Task: estimate the rev-vdW-DF2//r2SCAN+rVV10 result for the etch step (*Ge)GeF3 + HF(g) → *GeH + GeF4(g) (HF breaking the last Ge-Ge back bond; once the site has reacted with 2 HF) on Ge(100)-(2×1):H with one H per dimer atom (1.28 nm² cell) (remark: not checked against measurements; may include the relief of strain in an etched pit).
Answer: E$_{rxn}$ (non-interacting products minus non-interacting reactants) 0.58 eV, final-state energy relative to the separated reactants (products still adsorbed) 0.56 eV and desorption energy E$_{des}$ of the volatile product 0.02 eV

Task: estimate the r2SCAN+rVV10 result for SiMe3(NMe2) adsorbed on bare Cu2O(111) (coverage 0.81 per nm², intact) (remark: the surface is metastable, as it has a lower form).
Answer: adsorbate net charge from Bader analysis 0.12 e and vacuum level shift upon adsorption -1.20 eV

Task: estimate the RPBE//rev-vdW-DF2 result for the dissociation of adsorbed CHC(O)CHC(C)O into adsorbed CC(O)CHC(C)O and H on Rh(211).
Answer: activation energy from the adsorbed reactant 0.51 eV

Q: What does r2SCAN+rVV10 give for wurtzite GaN with 4.17% Mg and 4.17% Si on the cation sublattice (stress-free, one quasi-random Ga44Mg2Si2N48 cell, uniform polarization reversal through the layered hexagonal structure) (remark: this method missed its lab check; real films switch at far lower fields)?
A: The intrinsic E$_c$ from the steepest slope of the path (forward) is 42.2 MV/cm and the intrinsic E$_c$ from the steepest slope of the path (backward) is 42.7 MV/cm.

Q: What does HISS give for V_O + Cl near the interface of a-HfO$_2$ on a-InGaZn$_4$O$_7$ (0.6 Å into the amorphous InGaZn4O7 from interface 1) (remark: one site in one model; a nearby site is lower; a lower state of another sort isn't counted; includes a wider rearrangement of the stack; a lower structure may be missing; not checked against measurements)?
A: The E$_b$(Cl) at E$_F$ = E$_V$ of a-InGaZn$_4$O$_7$ (vs. free Cl atom, E$_b$ > 0 means bound) is -0.08 eV, the detachment energy of chlorine as a free atom when the Fermi level lies at midgap of amorphous InGaZn$_4$O$_7$ is 1.62 eV and the detachment energy of chlorine as a free atom when the Fermi level lies at the conduction band edge of amorphous InGaZn$_4$O$_7$ is 3.32 eV.

Task: estimate the detailed balance with unit sticking on optB88-vdW//rev-vdW-DF2 result for CH3CHCH2 adsorbed on Si-terminated TaSi2(10-12) (remark: the same calculation in rev-vdW-DF2 missed its lab check on binding energies).
Answer: log10(k$_{des}$/s⁻¹) at 200 °C 7.9, log10(k$_{des}$/s⁻¹) at 300 °C 9.7 and log10(k$_{des}$/s⁻¹) at 400 °C 10.9

Task: estimate the r2SCAN+rVV10//rev-vdW-DF2 result for the reaction CCHCHCHC(C)CHC* + O* → CCHC(C)CHCHCC* + OH* on Ru(0001) (remark: not checked against measurements).
Answer: reaction energy at infinite separation of the adsorbed species 0.89 eV

Q: What does ωB97M-V/SMD//B3LYP-D4 give for the SiON wet-etch step in which HF and H$_3$O⁺ jointly cleave the Si-N bond of the model cluster Si(OSiH$_3$)(NH$_2$)$_2$-NHSiH$_3$ in water (3 further explicit waters, etchant at 1 mol/L, its parts already together, associative path) (remark: this method missed its lab check; probably overstates the barrier, as another protonated group would leave first; ωB97M-V's Si-N barriers are far below those from measured etch rates)?
A: The effective activation Gibbs energy at 25 °C (maximum rise above the lowest preceding minimum, reactants included) is 20.5 kJ/mol and the log10 of the pseudo-first-order Eyring rate constant per bond in s⁻¹ at 25 °C and 1 mol/L preassociated etchant is 9.2.

Task: estimate the DFT (r2SCAN) result for V_O–H complex with a single H in low-density a-InGaZnO$_4$ (density 4.75 g/cm³) (charge 0, with H bonded to Ga at 1.59 Å, Zn at 2.02 Å, and 2.46 Å from the nearest O) (remark: a learned potential made the glass).
Answer: net Bader charge of H -0.43 e

Task: estimate the r2SCAN ΔSCF result for an O atom (neighbours Ga at 1.83 Å (which has 4 O), Ga at 1.93 Å (4 O), Ga at 2.13 Å (5 O), Zn at 2.24 Å (4 O)) in gallium zinc oxide (amorphous, 5 Ga per 1 Zn) (defect-free, quenched sample 1) (remark: not checked against measurements; a learned potential made the glass).
Answer: E$_B$(O 1s) − ⟨E$_B$(O 1s, defect-free film)⟩ 0.34 eV

Task: estimate the RPBE result for vacancy-assisted diffusion of substitutional Ni on Ta sites in bcc Ta (path: the lowest for long-range travel) (remark: the same calculation in PBEsol missed its lab check).
Answer: volume of migration, defined as +∂E$_m$/∂p 2.6 Å³, lowest slope of migration energy vs. tensile biaxial strain in the (110) plane among hop orientations -49 meV/%, dE_m/dε for in-plane biaxial strain, (110) plane (ε > 0 in tension, max. over orientations) -11 meV/% and strain derivative of the migration barrier for uniaxial stress along [100] (tensile strain positive) -7 meV/%

Task: estimate the DFT (r2SCAN) result for B at the coincidence interface of Mo(110) with bcc Ta(110) (most stable site, one solute atom per 0.63 nm², matched at 9:8 surface cells, rotated by 19.5°, Ta strained by 1.1% and 1.1%) (remark: an idealized interface, with no sites tried inside the Ta; an atom of the conductor has entered the other material).
Answer: closest B-Mo separation at the solute atom 2.40 angstrom, closest B-Ta separation at the solute atom 2.42 angstrom, B solute charge from Bader analysis -1.24 e and Voronoi cell volume of the B solute 13.5 Å³

Task: estimate the binary-encounter-Bethe (BEB) theory on Hartree-Fock orbitals with an ωB97M-V threshold result for gaseous SiCl2 (name: silicon dichloride) (remark: not checked against measurements).
Answer: incident electron energy at maximum ionization cross section 66 eV

Q: What does PBE0-D3(BJ)/SMD//B3LYP-D4 with no outer waters and a literature proton hydration energy give for the reaction C$_{10}$H$_9$N$_2$⁺(aq) ⇌ C$_{10}$H$_8$N$_2$(aq) + H⁺(aq) (ligand, in any protonation state: 2,2′-bipyridine) (remark: the same calculation in ωB97M-V/SMD missed its lab check; the method's mean absolute error on like measurements is 3.8 log units)?
A: The ionisation constant pKa at 25 °C is 8.0.

Task: estimate the r2SCAN+rVV10 result for monoclinic (P21/c) HfO2 with Al on 12.5% of the cation sites and compensating vacancies on 3.12% of the O sites, with the dopants filling adjacent cation planes in turn, normal to the polar phase's c axis (stress-free, Hf28Al4O62 cell) (remark: not checked against measurements).
Answer: ΔE relative to the polar Pca2_1 phase -25.8 meV per formula unit

Task: estimate the r2SCAN+rVV10 result for a freestanding ($\bar{1}$01)-oriented monoclinic HfO$_2$ (P21/c) thin film with a thickness of 6 cation layers (bare) (remark: not checked against measurements).
Answer: average metal–oxygen bond distance for surface O bonded to 2 cations 1.99 angstrom, mean QTAIM charge of surface O with 2 nearest-neighbour cations -1.28 e, average metal–oxygen bond distance for surface O bonded to 3 cations 2.09 angstrom and mean QTAIM charge of surface O with 3 nearest-neighbour cations -1.30 e